Calculated properties

According to HSE06 hybrid DFT, ZnNi4La (Cmmm) (lattice parameters set to LaPd4Zn values) has a density of states within about 0.2 eV of the Fermi level of 0.461 states/eV per atom.
According to LDA+SOC, Sb2GaN2As (P3m1) (on the lattice of In2GaN2As) has a density of states within about 0.2 eV of the Fermi level of 0.387 states/eV per atom.
At the LDA (VWN) level, NbPd6Sb (P4/mmm) shows a density of states within about 0.2 eV of the Fermi level of 0.643 states/eV per atom.
At the HSE06 hybrid DFT level, BiGa (Fm-3m) shows a density of states within about 0.2 eV of the Fermi level of 0.514 states/eV per atom and a mean Fermi velocity of 13.56 10⁵ m/s.
At the optB88-vdW level, BaAg2Ge3 (P6/mmm) (remark: doubtful) shows a density of states within about 0.2 eV of the Fermi level of 0.440 states/eV per atom.
According to r2SCAN meta-GGA, PdSrP (P6_3/mmc) has a density of states within about 0.2 eV of the Fermi level of 0.536 states/eV per atom, a Drude plasma energy (mean over directions) of 4.809 eV, a Drude plasma energy (in the basal plane) of 5.857 eV, a resistivity times mean free path, ρλ (mean over directions) of 17.21 10⁻¹⁶ Ω m² and a resistivity times mean free path, ρλ (in the basal plane) of 11.88 10⁻¹⁶ Ω m².
According to DFT (PBEsol), TaPdCu4 (F-43m) has a density of states within about 0.2 eV of the Fermi level of 0.580 states/eV per atom, a shear modulus (Hill average) of 92.31 GPa, a Young's modulus (Hill average) of 240.9 GPa, an elastic constant C11 of 324.4 GPa, an elastic constant C12 of 146.7 GPa and an elastic constant C44 of 94.70 GPa.
According to DFT-LDA, LiAu (P2_13) has a density of states within about 0.2 eV of the Fermi level of 0.237 states/eV per atom.
At the optB88-vdW level, PbTi3B (Pm-3m) shows a density of states within about 0.2 eV of the Fermi level of 0.812 states/eV per atom.
According to HISS, InCu2Ni (P4/mmm) has a density of states within about 0.2 eV of the Fermi level of 0.293 states/eV per atom and a mean Fermi velocity of 9.684 10⁵ m/s.
At the HSE06 hybrid DFT level, Sn4CuPd2 (R-3m) ((10-10) in-plane biaxial strain of +0.8%) shows a density of states within about 0.2 eV of the Fermi level of 0.292 states/eV per atom, an energy relative to the unstrained cell of 0.994 meV/atom and a mean in-plane stress, positive in tension of 0.968 GPa.
According to DFT (PBEsol), GaTi4C2S (P-6m2) has a density of states within about 0.2 eV of the Fermi level of 0.287 states/eV per atom, a shear modulus (Hill average) of 130.8 GPa, a Young's modulus (Hill average) of 311.1 GPa, an elastic constant C11 of 342.7 GPa, an elastic constant C12 of 76.95 GPa and an elastic constant C13 of 87.20 GPa.
At the r2SCAN meta-GGA level, Al3La2Ge (P-6m2) shows a density of states within about 0.2 eV of the Fermi level of 0.410 states/eV per atom, a Drude plasma energy (mean over directions) of 3.676 eV, a Drude plasma energy (in the basal plane) of 3.899 eV, a Drude plasma energy (along c) of 3.183 eV, a resistivity times mean free path, ρλ (mean over directions) of 20.62 10⁻¹⁶ Ω m² and a resistivity times mean free path, ρλ (in the basal plane) of 18.49 10⁻¹⁶ Ω m².
At the DFT (PBEsol) level, MnTiBa2Se6 (P-3m1) ((0001) in-plane biaxial strain of +2.25%) (remark: not the ground state) shows a density of states within about 0.2 eV of the Fermi level of 0.323 states/eV per atom, a spin polarisation near the Fermi level of -5.94 %, a largest spin moment on one atom of 2.690 μB, an energy relative to the unstrained cell of 6.554 meV/atom and a mean in-plane stress, positive in tension of 1.853 GPa.
According to DFT (PBEsol), LaCuPb (P63mc) (on the lattice of LaAgPb) has a density of states within about 0.2 eV of the Fermi level of 0.185 states/eV per atom.
At the DFT (PBEsol) level, Al3InN3P (Amm2) shows a density of states within about 0.2 eV of the Fermi level of 0.117 states/eV per atom.